DFT results

Crystal & Space group & Functional & Result \\
\hline
Ti4SnSb3 & P63/mmc & r2SCAN & bulk modulus 95 GPa \\
CsRbIn2F6 & Pc & HSE06 & computed band gap 4.71 eV \\